Within DFT (PBEsol), CuLi (#123) (remark: doubtful: the cell and its end members may not have kept one structure) is found to have a ΔH_mix from the Fm-3m end members Li and Cu of 28.74 meV atom⁻¹.